## amorphous InGaZnO4 with 6.9 OH per nm², Cl atom (bonded to Si; accepting an H bond from O; one of 3 alike) of intact adsorbed SiCl4, coverage 0.86 per nm²
HSE06 ΔSCF on r2SCAN+rVV10 geometries results
remark: not checked against measurements; one small patch, and a learned potential made the glass; the surface is metastable, as it has a lower form; at best metastable, as a reacted form is lower
core-level Cl 2p3/2 binding-energy shift (relative to Cl bonded to Si in gaseous SiCl4): -2.98 eV

## clean β-Si₃N₄(0001) surface, Cl atom (bonded to Al, and to Si of the surface) of intact adsorbed AlMe2Cl, coverage 0.67 per nm²
HSE06 ΔSCF on r2SCAN+rVV10 geometries results
remark: not checked against measurements; the surface is metastable, as it has a lower form; at best metastable, as a reacted form is lower
core-level Cl 2p3/2 binding-energy shift (relative to Cl bonded to Al in gaseous AlMe2Cl): 1.14 eV

## Ir(111), with a quarter layer of O in fcc hollows (2×2), Cl atom (in Cl4Ta; bonded to Ta) of reacted TaCl5 (split into Cl4Ta (on Ir and O) and Cl (on Ir)), coverage 0.98 per nm²
PBEsol ΔSCF on r2SCAN+rVV10 geometries results
remark: not checked against measurements; other products may be lower
core-level Cl 2p3/2 binding-energy shift (relative to Cl bonded to Ta in gaseous TaCl5, the mean over its unlike such atoms, after adding the adsorbate-free surface's work function): -2.19 eV

## clean RuAl(110) surface, Cl atom (in Cl2Si; bonded to Si, and to Ru of the surface) of reacted SiCl4 (split into Cl2Si (on Ru) and 2 × Cl (on Al and Ru)), coverage 1.00 per nm²
PBEsol ΔSCF on r2SCAN+rVV10 geometries results
remark: not checked against measurements; other products may be lower
core-level Cl 2p3/2 binding-energy shift (relative to Cl bonded to Si in gaseous SiCl4, after adding the adsorbate-free surface's work function): -2.58 eV

## surface-hydroxylated m-HfO₂(1̄11) (2.3 OH_t and 2.3 OH_br per nm²), Cl atom (in Cl3Hf; bonded to Hf, and to Hf of the surface; one of 2 alike) of reacted HfCl4 (split into Cl3Hf (on Hf and O) and Cl (on Hf)), coverage 0.76 per nm²
HSE06 ΔSCF on r2SCAN+rVV10 geometries results
remark: not checked against measurements; other products may be lower
core-level Cl 2p3/2 binding-energy shift (relative to Cl bonded to Hf in gaseous HfCl4): -2.30 eV

## Ru(0001) with one hcp-bound O atom per four top-layer Ru atoms (2×2 periodicity), Cl atom (bonded to 3 Ru of the surface) of the adsorbed product of the step MoO2Cl2 → MoO2Cl* + Cl*, coverage 0.99 per nm²
PBEsol ΔSCF on r2SCAN+rVV10 geometries results
remark: not checked against measurements; the product may have lower forms
core-level Cl 2p3/2 binding-energy shift (relative to Cl bonded to Mo in gaseous MoO2Cl2, after adding the adsorbate-free surface's work function): -2.56 eV

## AlN(0001) surface with three F atoms per four surface Al atoms, Cl atom (in AlCl2; bonded to Al, and to Al of the surface) of reacted AlCl3 (split into AlCl2 (on Al and F) and Cl (on Al)), coverage 1.00 per nm²
PBEsol ΔSCF on r2SCAN+rVV10 geometries results
remark: not checked against measurements; the slab has an unscreened polarization field; other products may be lower
core-level Cl 2p3/2 binding-energy shift (relative to Cl bonded to Al in gaseous AlCl3): -0.13 eV

## α-Al₂O₃ with a hydroxylated (11̄02) facet carrying terminal OH at 4.1 nm⁻² and bridged OH at 4.1 nm⁻², Cl atom (in Cl3Hf; bonded to Hf, and to Al of the surface; accepting an H bond from O; one of 2 alike) of the adsorbed product of the step O-H* + HfCl4 → O-HfCl3* + HCl, coverage 0.82 per nm²
r2SCAN ΔSCF on r2SCAN+rVV10 geometries results
remark: not checked against measurements; the product may have lower forms
core-level Cl 2p3/2 binding-energy shift (relative to Cl bonded to Hf in gaseous HfCl4): -1.97 eV
initial-state part of the Cl 2p3/2 shift (relative to Cl bonded to Hf in gaseous HfCl4): -1.02 eV
final-state (screening) part of the Cl 2p3/2 shift (relative to Cl bonded to Hf in gaseous HfCl4): -0.95 eV

## Si(111) slab with every first-layer Si singly terminated by F, Cl atom (in Cl3Hf; bonded to Hf; one of 3 alike) of reacted HfCl4 (split into Cl3FHf (with F from the slab, on F) and Cl (on Si)), coverage 0.87 per nm²
PBEsol ΔSCF on r2SCAN+rVV10 geometries results
remark: not checked against measurements; an idealized termination; other products may be lower
core-level Cl 2p3/2 binding-energy shift (relative to Cl bonded to Hf in gaseous HfCl4): -1.01 eV

## bare W(110), Cl atom (in ClSi; bonded to Si) of reacted Si2Cl6 (split into ClSi (on W), Cl2Si (on W) and 3 × Cl (on W)), coverage 0.88 per nm²
PBEsol ΔSCF on r2SCAN+rVV10 geometries results
remark: not checked against measurements; other products may be lower
core-level Cl 2p3/2 binding-energy shift (relative to Cl bonded to Si in gaseous Si2Cl6, after adding the adsorbate-free surface's work function): -2.46 eV

## clean Mo(110) surface, Cl atom (in Cl3MoO; bonded to Mo, and to 3 Mo of the surface) of the adsorbed product of the step MoOCl4 → MoOCl3* + Cl*, coverage 0.89 per nm²
RPBE ΔSCF on r2SCAN+rVV10 geometries results
remark: not checked against measurements; the product may have lower forms
core-level Cl 2p3/2 binding-energy shift (relative to Cl bonded to Mo in gaseous MoOCl4, after adding the adsorbate-free surface's work function): -1.69 eV

## SiO₂ (amorphous, dried, strained and exposed Si, free OH: 1.4/nm²), Cl atom (bonded to Si of the surface) of reacted BCl3 (split into BCl2 (on O) and Cl (on Si)), coverage 0.69 per nm²
HSE06 ΔSCF on r2SCAN+rVV10 geometries results
remark: not checked against measurements; one small patch, and a learned potential made the glass; the surface is metastable, as it has a lower form; other products may be lower
core-level Cl 2p3/2 binding-energy shift (relative to Cl bonded to B in gaseous BCl3): -0.86 eV

## bare GaAs(110), Cl atom (bonded to Ga of the surface) of reacted SiCl4 (split into Cl3Si (on As) and Cl (on Ga)), coverage 0.74 per nm²
r2SCAN ΔSCF on r2SCAN+rVV10 geometries results
remark: not checked against measurements; other products may be lower
core-level Cl 2p3/2 binding-energy shift (relative to Cl bonded to Si in gaseous SiCl4): -3.84 eV
initial-state part of the Cl 2p3/2 shift (relative to Cl bonded to Si in gaseous SiCl4): -1.64 eV
final-state (screening) part of the Cl 2p3/2 shift (relative to Cl bonded to Si in gaseous SiCl4): -2.20 eV

## clean Cu(111) surface, Cl atom (in Cl3Si; bonded to Si; one of 2 alike) of reacted SiCl4 (split into Cl3Si (on Cu) and Cl (on Cu)), coverage 1.14 per nm²
RPBE ΔSCF on r2SCAN+rVV10 geometries results
remark: not checked against measurements; other products may be lower
core-level Cl 2p3/2 binding-energy shift (relative to Cl bonded to Si in gaseous SiCl4, after adding the adsorbate-free surface's work function): -3.00 eV

## clean (010)-oriented NiSi surface (Pnma convention, b shorter than a and c), Cl atom (bonded to Ti) of intact adsorbed TiCl4, coverage 0.89 per nm²
RPBE ΔSCF on r2SCAN+rVV10 geometries results
remark: not checked against measurements; the thin slab distorts; the surface is metastable, as it has a lower form; may be in another magnetic state; at best metastable, as a reacted form is lower
core-level Cl 2p3/2 binding-energy shift (relative to Cl bonded to Ti in gaseous TiCl4, after adding the adsorbate-free surface's work function): -3.14 eV

## bare C54-phase TiSi₂(001), Cl atom (bonded to Si; one of 2 alike) of intact adsorbed SiCl4, coverage 0.64 per nm²
PBEsol ΔSCF on r2SCAN+rVV10 geometries results
remark: not checked against measurements; the thin slab distorts; the surface is metastable, as it has a lower form; at best metastable, as a reacted form is lower; a charge-transfer final state, so the main line may lie higher
core-level Cl 2p3/2 binding-energy shift (relative to Cl bonded to Si in gaseous SiCl4, after adding the adsorbate-free surface's work function): -1.96 eV